Simulation summary

| crystal | space group | functional | formation energy from the elements [eV atom⁻¹] |
|---|---|---|---|
| CsRb2YBr6 | C2/c | r2SCAN+rVV10 | -2.10 |
| copper(I) perrhenate | C2, monoclinic | r2SCAN meta-GGA | -1.40 |
| CrV5O6 | R-3m | r2SCAN+U | -2.04 |
| Cs3ScCl6 | I4/m | r2SCAN+rVV10 | -2.45 |